Simulation summary

| compound | symmetry | case | method | remark | result |
|---|---|---|---|---|---|
| HfTi2Te6 | P-31m | sheet, 1 layer | rVV10 | - | energy of cleavage 0.5 J/m2 |
| CuIrTi4 | - | slab model of the (110) surface, ≈8-Å-thick layer | BEEF-vdW | - | D(E) averaged from about 0.2 eV below to about 0.2 eV above EF 1.117 states/eV per atom |
| Ir2SrAs2 | I4/mmm | - | r2SCAN | - | D(E) averaged from about 0.2 eV below to about 0.2 eV above EF 0.396 states/eV per atom |
| Ta5Pt | C2/m | (100) surface, 4.8 Å film | HSE06 | - | workfunction 3.6 eV |
| MnCr2GeTe6 | R3 | - | r2SCAN | - | D(E) averaged from about 0.4 eV below to about 0.4 eV above EF 0.327 states/eV per atom; spin polarisation of the electronic states near the Fermi level 64.04 %; highest spin moment of any atom 3.747 μ_B |
| Ni5RuTa2 | Cmmm | - | r2SCAN | - | bulk elastic modulus 250 GPa |
| Ti5Ba2O9 | P4/mmm | - | PBEsol | - | D(E) averaged from about 0.4 eV below to about 0.4 eV above EF 0.341 states/eV per atom |
| GaZnTiZr | I-4m2 | Sc incorporated on the Zr sublattice (ScZr), 1 of 8 replaced | r2SCAN | - | unit-cell parameter a 4.198 Å; lattice parameter c 7.671 Å; average distance from the impurity site to the 12 nearest atoms 2.876 Å; relative change in mean atomic volume -0.092 % |
| HgZn2Cd3O6 | C2/m | - | LDA | doubtful: it includes the strain energy of another functional's geometry | formation energy -1.2 eV/atom |
| W8NbTa3 | P3m1 | - | r2SCAN+rVV10 | - | D(E) averaged from about 0.4 eV below to about 0.4 eV above EF 0.480 states/eV per atom |
| Zn4Au3RhLa2 | P-4m2 | neutral antisite Rh on the Au sublattice (RhAu) (4-fold site), 30 atoms/cell | r2SCAN | - | average displacement of first-nearest-neighbor atoms away from the defect site -0.054 Å; largest displacement magnitude among host-lattice atoms 0.215 Å |
| Cu4In3Sn | Pmm2 | neutral In-on-Sn antisite, 32-atom cell, from the pure elements | LDA | doubtful: it includes the strain energy of another functional's geometry | energy of formation -0.1 eV |